DFT results

1. Pd2BiLiO4 (space group P4/nmm): DFT (PBE) density 7.60 g/cm³, energy above competing phases -58 meV/atom, cohesive energy 4.04 eV/atom